{"formula": "bare (110) face of tungsten", "case": "reaction HfCp2Cl2 → Hf(C5H5)2Cl* + Cl* (HfCp2Cl2 = dichlorobis(cyclopentadienyl)hafnium) at a full inhibitor layer of butanethiol (bound by BuSH → C4H9* + S* + ½ H2; 2.7 per nm²), less one molecule per cell,, 10 Pa gas pressure, 1.48 nm² cell", "xc": "transition-state theory on optB88-vdW//r²SCAN+rVV10", "remark": "not checked against measurements; other bonds change too; the inhibitors move aside, over an unknown barrier; the product can fall back, so it assumes a further step that takes 1 s; with estimated vibrations", "log10 of the net rate per site in s⁻¹ at 150 °C, for this reaction in the absence of competing ones": -3.0, "log10 of the net rate per site in s⁻¹ at 250 °C, for this reaction in the absence of competing ones": -5.3, "log10 of the net rate per site in s⁻¹ at 350 °C, for this reaction in the absence of competing ones": -6.8}
{"formula": "amorphous SiO2 with 4.1 OH per nm²", "case": "reaction O-H* + Hf(NEtMe)4 → O-Hf(NEtMe)3* + HNEtMe (Hf(NEtMe)4 = tetrakis(ethylmethylamido)hafnium) at a full inhibitor layer of bis(dimethylamino)dimethylsilane (bound by SiMe2(NMe2)2 + H* → SiC4H12N* + C2H7N; 2.1 per nm²), less one molecule per cell,, 1.45 nm² cell, gas at 10 Pa", "xc": "transition-state theory on HSE06-D3(BJ)//r²SCAN+rVV10", "remark": "not checked against measurements; one patch of a glass that a learned potential made; the reference layer relaxed to a lower form; the slab has a lower form; with estimated vibrations", "log10 of the net rate per site in s⁻¹ at 150 °C, for this reaction in the absence of competing ones": 4.0, "log10 of the net rate per site in s⁻¹ at 250 °C, for this reaction in the absence of competing ones": 3.0, "log10 of the net rate per site in s⁻¹ at 350 °C, for this reaction in the absence of competing ones": 2.0}
{"formula": "clean (100)-oriented TiN surface", "case": "reaction [C6H13S]* + Ru(tmm)(CO)3 → [C6H13S]Ru(tmm)(CO)2* + CO (Ru(tmm)(CO)3 = tricarbonyl(trimethylenemethane)ruthenium) at a full inhibitor layer of hexanethiol (bound by HexSH → C6H13S* + ½ H2; 5.6 per nm²), less one molecule per cell,, 10 Pa gas pressure, 1.78 nm² cell", "xc": "transition-state theory on rev-vdW-DF2//r²SCAN+rVV10", "remark": "not checked against measurements; a higher saddle may lie on the way; an unconfirmed saddle; its electronic state is in doubt; other bonds change too; with estimated vibrations", "log10 of the net rate per site in s⁻¹ at 150 °C, for this reaction in the absence of competing ones": -35.7, "log10 of the net rate per site in s⁻¹ at 250 °C, for this reaction in the absence of competing ones": -29.3, "log10 of the net rate per site in s⁻¹ at 350 °C, for this reaction in the absence of competing ones": -25.0}
{"formula": "amorphous Si3N4 (4.3 NH2 and 4.3 NH per nm²) with MoO2Br2 chemisorbed at a surface N-H site as N-MoO2Br* after loss of HBr", "case": "reaction MoO2Br* + H2 → MoHO2* + HBr, 10 Pa gas pressure, 1.16 nm² cell", "xc": "transition-state theory on HSE06-D3(BJ)//r²SCAN+rVV10", "remark": "not checked against measurements; its edge-sharing tetrahedra may be unusually reactive; one patch of a glass that a learned potential made; the adsorbed by-product has given its proton to another atom; the precursor's own reaction is doubtful; the slab has a lower form", "log10 of the net rate per site in s⁻¹ at 150 °C, for this reaction in the absence of competing ones": -10.7, "log10 of the net rate per site in s⁻¹ at 250 °C, for this reaction in the absence of competing ones": -8.1, "log10 of the net rate per site in s⁻¹ at 350 °C, for this reaction in the absence of competing ones": -6.4, "log10 of the net rate per site in s⁻¹ at 450 °C, for this reaction in the absence of competing ones": -5.2}
{"formula": "non-crystalline HfO2 with 6.7 surface OH groups per square nanometer", "case": "reaction O-H* + Ru(C6H6)(chd) → O-Ru(chd)(C6H6·H)* (Ru(C6H6)(chd) = (benzene)(1,3-cyclohexadiene)ruthenium), 10 Pa gas pressure, 1.19 nm² cell", "xc": "transition-state theory on HSE06-D3(BJ)//r²SCAN+rVV10", "remark": "r2SCAN+rVV10 missed its lab check on sticking probabilities; a lower path may exist; one patch of a glass that a learned potential made; the product can fall back, so it assumes a further step that takes 1 s; with estimated vibrations", "log10 of the net rate per site in s⁻¹ at 150 °C, for this reaction in the absence of competing ones": -17.1, "log10 of the net rate per site in s⁻¹ at 250 °C, for this reaction in the absence of competing ones": -14.3, "log10 of the net rate per site in s⁻¹ at 350 °C, for this reaction in the absence of competing ones": -14.2, "log10 of the net rate per site in s⁻¹ at 450 °C, for this reaction in the absence of competing ones": -14.3}
{"formula": "bare Mo(110)", "case": "reaction Mo(cht)(CO)3 → Mo(cht)(CO)2* + CO* (Mo(cht)(CO)3 = tricarbonyl(cycloheptatriene)molybdenum) at a full inhibitor layer of butylphosphonic acid (bound by BuPO3H2 → PC4H10O3* + ½ H2; 5.9 per nm²), 1.54 nm² cell, gas at 10 Pa", "xc": "transition-state theory on optB88-vdW//r²SCAN+rVV10", "remark": "not checked against measurements; a structure isn't fully relaxed; a surface atom is drawn up, over an unknown barrier; from a constrained structure, not a true saddle; the final products' energy is unknown; with estimated vibrations", "log10 of the net rate per site in s⁻¹ at 150 °C, for this reaction in the absence of competing ones": -65.1, "log10 of the net rate per site in s⁻¹ at 250 °C, for this reaction in the absence of competing ones": -53.5, "log10 of the net rate per site in s⁻¹ at 350 °C, for this reaction in the absence of competing ones": -45.6}
{"formula": "bare (111) face of copper", "case": "reaction Ru(EtCp)2 → Ru(EtCp)* + EtCp* (Ru(EtCp)2 = bis(ethylcyclopentadienyl)ruthenium) at a full inhibitor layer of iodoethane (bound by EtI → C2H5* + I*; 2.7 per nm²), 10 Pa gas pressure, 1.48 nm² cell", "xc": "transition-state theory on r²SCAN+rVV10", "remark": "not checked against measurements; a surface atom is drawn up, over an unknown barrier; from a constrained structure, not a true saddle; the final products' energy is unknown; with estimated vibrations", "log10 of the net rate per site in s⁻¹ at 150 °C, for this reaction in the absence of competing ones": -32.2, "log10 of the net rate per site in s⁻¹ at 250 °C, for this reaction in the absence of competing ones": -26.2, "log10 of the net rate per site in s⁻¹ at 350 °C, for this reaction in the absence of competing ones": -22.0}
{"formula": "bare (0001) face of ruthenium", "case": "reaction MoO2Cl2 → MoO2Cl* + Cl* at a full inhibitor layer of (dimethylamino)trimethylsilane (bound by SiMe3(NMe2) → SiC5H14N* + ½ H2; 1.9 per nm²), less one molecule per cell,, 10 Pa gas pressure, 1.57 nm² cell", "xc": "transition-state theory on r²SCAN+rVV10", "remark": "not checked against measurements; an upper limit; with estimated vibrations", "log10 of the net rate per site in s⁻¹ at 250 °C, for this reaction in the absence of competing ones": 4.2, "log10 of the net rate per site in s⁻¹ at 400 °C, for this reaction in the absence of competing ones": 4.2, "log10 of the net rate per site in s⁻¹ at 550 °C, for this reaction in the absence of competing ones": 4.1}
{"formula": "non-crystalline Al2O3 with 7.2 surface OH groups per square nanometer", "case": "reaction CH3S* + H* → MeSH at a full inhibitor layer of methanethiol (bound by MeSH + OH* → CH3S* + H2O; 4.5 per nm²), surface cell area 1.11 nm²", "xc": "transition-state theory on rev-vdW-DF2//r²SCAN+rVV10", "remark": "r2SCAN+rVV10 missed its lab check on layers' densities and losses; an unconfirmed saddle; one patch of a glass that a learned potential made; the slab has a lower form; with estimated vibrations", "log10 of the net rate per site in s⁻¹ at 150 °C, for this reaction in the absence of competing ones": -3.2, "log10 of the net rate per site in s⁻¹ at 250 °C, for this reaction in the absence of competing ones": 0.7, "log10 of the net rate per site in s⁻¹ at 350 °C, for this reaction in the absence of competing ones": 3.3, "log10 of the net rate per site in s⁻¹ at 450 °C, for this reaction in the absence of competing ones": 5.1}